Calculated properties

formula  symmetry  method  remark  result
Al7N2P3As2  R3m, rhombohedral  HLE16  doubtful: the gap is so narrow that the bands may be inverted  electron effective mass 0.19 mₑ
Cr3In  Pm-3n, cubic  LAK  -  V/N 14.0 Å^3/atom